According to r2SCAN+D3(BJ), a Zn-for-Ga substitution in corundum-type gallia (substitution level 1/16) has a net magnetic moment of the simulation cell (spin only) of 1 Bohr magnetons and a maximum site-projected spin moment of 0.108 Bohr magnetons.
At the DFT-r2SCAN level, a neutral As vacancy (site 2 of 4) in Ga7P3As4 [R3m] (42-atom cell) (remark: doubtful: the moment doesn't fit the electron count, so bands are partly filled on this k-mesh) shows a net magnetic moment of the simulation cell (spin only) of 0.625 Bohr magnetons and a maximum site-projected spin moment of 0.062 Bohr magnetons.
At the DFT-PBEsol level, a Fe-for-Ni substitution in nickel(II) diselenite (NiSe2O5) [C2/c] (substitution level 1/4) (remark: doubtful: the moment doesn't fit the electron count, so bands are partly filled on this k-mesh) shows a net magnetic moment of the simulation cell (spin only) of 2.219 Bohr magnetons and a maximum site-projected spin moment of 3.519 Bohr magnetons.
At the r2SCAN+D3(BJ) level, a P-for-S substitution (next to 3 Sn) in Mo2S5Se3Sn2 [Cm] (substitution level 1/15) (remark: doubtful) shows a net magnetic moment of the simulation cell (spin only) of 0.333 Bohr magnetons and a maximum site-projected spin moment of 0.157 Bohr magnetons.
According to DFT-r2SCAN, Mo substituting for Si in SiC2N4 [Pn-3m] (1 in 8) has a net magnetic moment of the simulation cell (spin only) of 2 Bohr magnetons.
At the DFT-PBEsol level, a Cd-for-In substitution in InN4ScY2 [Pmm2] (substitution level 1/4) (remark: doubtful) shows a net magnetic moment of the simulation cell (spin only) of 0.426 Bohr magnetons and a maximum site-projected spin moment of 0.074 Bohr magnetons.
According to PBEsol+SOC, a Pd-for-In substitution in cubic indium monophosphide [F-43m] (substitution level 1/16) (remark: doubtful: the moment doesn't fit the electron count, so bands are partly filled on this k-mesh) has a net magnetic moment of the simulation cell (spin only) of 1.653 Bohr magnetons, a maximum site-projected spin moment of 0.437 Bohr magnetons and a maximum on-site orbital magnetic moment (absolute value) of 0.047 Bohr magnetons.
At the DFT-PBEsol level, a neutral vacant Zn site in CdMg2Te4Zn [I-42m] (32 atoms per supercell) (remark: doubtful) shows a net magnetic moment of the simulation cell (spin only) of 0.238 Bohr magnetons and a maximum site-projected spin moment of 0.039 Bohr magnetons.
According to PBEsol+SOC, a neutral Ni interstitial in CsNiC2N2Cl [I4/mmm] (28-atom cell) has a net magnetic moment of the simulation cell (spin only) of 3.997 Bohr magnetons, a maximum site-projected spin moment of 1.430 Bohr magnetons and a maximum on-site orbital magnetic moment (absolute value) of 0.109 Bohr magnetons.
According to PBE0, a neutral vacant O site (site 5 of 6) in CuO6WZn2 [P1] (30 atoms per supercell) has a net magnetic moment of the simulation cell (spin only) of 1 Bohr magnetons and a maximum site-projected spin moment of 0.753 Bohr magnetons.
At the DFT-r2SCAN level, a Cu-for-Si substitution (site 2 of 3) in HP2-silicon(IV) sulfide [P21/c] (substitution level 1/12) (remark: doubtful) shows a net magnetic moment of the simulation cell (spin only) of 0.111 Bohr magnetons and a maximum site-projected spin moment of 0.031 Bohr magnetons.
At the optPBE-vdW level, a Bi-for-Sn substitution (site 1 of 2) in Ba4O10Sn3 [I4/mmm] (substitution level 1/6) (remark: doubtful) shows a net magnetic moment of the simulation cell (spin only) of 0.370 Bohr magnetons and a maximum site-projected spin moment of 0.076 Bohr magnetons.
According to r2SCAN+D3(BJ), a Ba-for-Cs substitution in CsH4KPd [I-4m2] (substitution level 1/4) (remark: doubtful) has a net magnetic moment of the simulation cell (spin only) of 0.153 Bohr magnetons and a maximum site-projected spin moment of 0.009 Bohr magnetons.
At the BLYP level, a neutral Bi interstitial in BiGeNaTe3 [P3m1] (24 atoms per supercell) (remark: doubtful) shows a net magnetic moment of the simulation cell (spin only) of 0.001 Bohr magnetons and a maximum site-projected spin moment of 0.000 Bohr magnetons.
According to TASK, Na substituting for Sc in wolframite-type ScNbO4 [P2/c] (1 in 4) has a net magnetic moment of the simulation cell (spin only) of 2 Bohr magnetons and a maximum site-projected spin moment of 0.724 Bohr magnetons.
According to AM05, an As-for-O substitution in rhombohedral lanthanum aluminum oxide (substitution level 1/24) has a net magnetic moment of the simulation cell (spin only) of 1 Bohr magnetons and a maximum site-projected spin moment of 0.295 Bohr magnetons.
At the DFT-PBEsol level, an Au-for-Si substitution in silicon(IV) oxide (SiO2) [I-42d] (substitution level 1/16) shows a net magnetic moment of the simulation cell (spin only) of 1 Bohr magnetons and a maximum site-projected spin moment of 0.216 Bohr magnetons.
According to DFT-PBEsol, a Pd-for-Ca substitution in cubic monocalcium silicate perovskite (with 25% palladium) has a net magnetic moment of the simulation cell (spin only) of 2 Bohr magnetons and a maximum site-projected spin moment of 1.099 Bohr magnetons.
At the DFT-r2SCAN level, a Cu-for-Zn substitution in Cd2SSe2Zn [Cmc21] (substitution level 1/6) shows a net magnetic moment of the simulation cell (spin only) of 1 Bohr magnetons and a maximum site-projected spin moment of 0.340 Bohr magnetons.
According to BLYP, a neutral vacant Ni site in F6NiPt [R-3] (32 atoms per supercell) has a net magnetic moment of the simulation cell (spin only) of 8 Bohr magnetons and a maximum site-projected spin moment of 1.669 Bohr magnetons.
According to DFT-PBEsol, a neutral vacant P site in AsCd4P2Rb [R-3m] (32 atoms per supercell) (remark: doubtful) has a net magnetic moment of the simulation cell (spin only) of 0.332 Bohr magnetons and a maximum site-projected spin moment of 0.013 Bohr magnetons.
According to DFT-r2SCAN, a P-for-O substitution (site 5 of 5) in lead zirconium oxide (PbZrO3) [Pbam] (substitution level 1/24) has a net magnetic moment of the simulation cell (spin only) of 1 Bohr magnetons and a maximum site-projected spin moment of 0.459 Bohr magnetons.
According to r2SCAN+rVV10, a neutral interstitial Cu atom in AlCrF6 [R-3] (32 atoms per supercell) has a net magnetic moment of the simulation cell (spin only) of 13 Bohr magnetons and a maximum site-projected spin moment of 2.782 Bohr magnetons.
At the DFT-r2SCAN level, a C-for-N substitution in NO3Sc3 [P21/m] (substitution level 1/4) shows a net magnetic moment of the simulation cell (spin only) of 1 Bohr magnetons and a maximum site-projected spin moment of 0.510 Bohr magnetons.
At the mBEEF level, a Cd-for-In substitution in Al5InP3Sb3 [P3m1] (substitution level 1/4) (remark: doubtful: the moment doesn't fit the electron count, so bands are partly filled on this k-mesh) shows a net magnetic moment of the simulation cell (spin only) of 0.556 Bohr magnetons and a maximum site-projected spin moment of 0.068 Bohr magnetons.
At the DFT-PBEsol level, a neutral Li vacancy (site 3 of 3) in Li7NbO6 [R3] (28-atom cell) shows a net magnetic moment of the simulation cell (spin only) of 1 Bohr magnetons and a maximum site-projected spin moment of 0.141 Bohr magnetons.
According to HSE12, a Zr-for-K substitution in potassium metaniobate (KNbO3) [Pm] (substitution level 1/6) (remark: doubtful) has a net magnetic moment of the simulation cell (spin only) of 0.000 Bohr magnetons and a maximum site-projected spin moment of 0.000 Bohr magnetons.
According to DFT-r2SCAN, a Sb-for-Zn substitution (site 2 of 2) in O8Ta2Zn3 [C2/c] (substitution level 1/6) has a net magnetic moment of the simulation cell (spin only) of 1 Bohr magnetons and a maximum site-projected spin moment of 0.150 Bohr magnetons.
According to DFT-r2SCAN, Cu substituting for Mg in Mg2AgAlS4 [I-42m] (1 in 10) has a net magnetic moment of the simulation cell (spin only) of 1 Bohr magnetons and a maximum site-projected spin moment of 0.387 Bohr magnetons.
At the PBEsol+SOC level, a neutral Ti vacancy in YTiNO2 [I212121] (40-atom cell) shows a net magnetic moment of the simulation cell (spin only) of 2 Bohr magnetons, a maximum site-projected spin moment of 0.421 Bohr magnetons and a maximum on-site orbital magnetic moment (absolute value) of 0.002 Bohr magnetons.
According to DFT-r2SCAN, a neutral Zr vacancy in HfZr2TiO8 [C2/m] (36-atom cell) has a net magnetic moment of the simulation cell (spin only) of 4 Bohr magnetons and a maximum site-projected spin moment of 1.062 Bohr magnetons.
At the DFT-r2SCAN level, an Ag-for-Sr substitution in strontium dialuminate (SrAl4O7) [C2/c] (substitution level 1/4) shows a net magnetic moment of the simulation cell (spin only) of 1 Bohr magnetons and a maximum site-projected spin moment of 0.467 Bohr magnetons.